First-principles data

Within DFT-PBEsol, β-tin-type indium monoantimonide is found to have a lattice constant a of 5.807 Å, a lattice constant c of 3.172 Å, a density of 7.346 g/cm³, a mean distance to the nearest neighbour of 3.010 Å and a shortest distance between two atoms of 3.010 Å. As measured, InSb (cubic, F-43m) has a density of 5.789 g/cm³ (single crystal, 298 K).

Within DFT-PBE, a 2D form of BiSSbTe₂ is found to have an energy of formation of -0.23 eV per atom.

Within PET-OMat-S (machine-learned potential), Co₁₂NbTaTi₂ in I4/mmm is found to have a shear modulus (Hill average) of 104.6 GPa, a Young's modulus (Hill average) of 267.9 GPa, a highest zone-centre vibration of the computed cell of 278.8 cm⁻¹ and an energy of mixing from TiNbCo6 and TiTaCo6 in the P4/mmm structure of 0.312 meV/atom.

Within DFT (LDA), the (112̄0) surface plane of MgSSeZn in P3m1 (film 4.0 angstroms in thickness) (remark: doubtful: it includes the strain energy of another functional's geometry) is found to have a surface energy of 0.42 J/m².

Within DFT-r2SCAN, neutral V_Cu in CsCl-type CuY (cell size N_atoms = 32) is found to have a mean outward shift of the defect site's first shell of neighbours of -0.006 Å and a largest shift of a host atom of 0.021 Å.

Within PET-OMAD-S+D3(BJ) (machine-learned potential), neutral V_S (site 1 of 4) in BrI₃S₄Sb₄ in Pm (vs. pure elements, 24 atoms/cell) is found to have a defect formation energy of 1.81 eV.

Within DFT-HSE06, the (0001) surface plane of tin(IV) oxide in P3₂21 (film 8.3 angstroms in thickness) is found to have an electron affinity of 5.15 eV. Experimentally, SnO2 (P42/mnm) has an electron affinity of 4.45 eV.

Within DFT (LDA), the (100) surface of PtNiGeSi in Pmn21 (5.3 Å film) is found to have a density of states within about 0.2 eV of the Fermi level of 0.552 states/eV per atom.

O_N (next to 3 Mo and 3 W) in Mo₂N₅TaW₂ in P3m1 (on 1 of 20 sublattice sites) was studied in r2SCAN+D3(BJ)-ATM, where its substitution energy equals -0.52 eV.

The (001) surface plane of scandium orthoaluminate perovskite in Pnma (film 9.8 angstroms in thickness) was studied in DFT-PBE, where its electron affinity equals 2.87 eV.

Cl₅F₃I₃Sb in P1 was studied in r2SCAN+D3(BJ)-ATM, where its mean electron mass equals 1.75 electron masses.

MoS₄Sn in Cm was studied in DFT (LDA), where its volume equals 18.9 Å³ per atom.